Simulation summary

Si–Si bond breaking by HF attack on Si(SiH₃)(OH)₂-SiH₃ in water (cluster model for Si), 6 further explicit waters, etchant at 1 mol/L, associative path | ωB97M-V/C-PCM//B3LYP-D4 (remark: this method missed its lab check; rough, as its top isn't a saddle) | Gibbs energy barrier at 25 °C (largest rise from the reactants or any minimum reached first) 71.1 kJ/mol | log10 of the Eyring rate per bond in s⁻¹ (25 °C, 1 mol/L of etchant) 0.3
wurtzite AlN [P63mc], B on Al's site next to Ca on Al's site, charge 0, spin 1/2, about Cs symmetry, nucleus: Al with 4 N at 1.87 to 1.92 Å, 1.92 Å from the atom with the most spin | DD-PBE0 on HSE06 geometries (remark: the isotropic part lacks core polarization) | isotropic ²⁷Al hyperfine coupling a -24.5 MHz | axial ²⁷Al hyperfine coupling b (A∥ = a + 2b) 1.11 MHz